β-Si<sub>3</sub>N<sub>4</sub>(0001) with 6.0 NH<sub>2</sub> and 6.0 NH per nm², after replacing 0.7 NH<sub>2</sub> per nm² by F, reaction NH2(surface) + HF(g) → F(surface) + NH3(g), surface area of 1.50 nm² per cell
functional: r²SCAN+rVV10
remark: not checked against measurements
average reaction energy from zero to this coverage: -1.04 eV

hydroxylated α-quartz SiO<sub>2</sub>(0001) (9.7 geminal silanols/nm²) after adsorption of 4.2 HF/nm², reaction HF(g) → HF(surface, split or whole), surface area of 1.44 nm² per cell
functional: (RPA+rSE)@PBEsol//r²SCAN+rVV10
remark: not checked against measurements; a rebuilt layer, which a real surface needn't reach
average reaction energy from zero to this coverage: -0.74 eV